First-principles data

With r2SCAN+U fit to orders, we obtain for CuPdO₂ (I4₁22) (transition: Néel) a paramagnetic Curie temperature θ_p by total-energy mapping of magnetic orders of -118 K.